Computed values

Crystal  Space group  Method  Remark  Result
La$_3$Y$_3$In$_2$GaGe$_3$  C2  r²SCAN+SOC  -  volume 27.0 Å³/atom
TiTa$_2$AlC$_2$  P6$_3$/mmc  LAK  -  ΔH$_f$ -0.75 eV/atom
MgPtPdSn  F$\bar{4}$3m  HSE06 hybrid DFT  without LO-TO splitting  highest optical phonon frequency at Γ 249 1/cm
Cu$_5$NiCo$_2$  I4/mmm  PET-OMat-S (machine-learned potential)  -  aggregate shear-wave velocity V$_S$ 2.498 km s⁻¹; Debye temperature (elastic) 370.3 K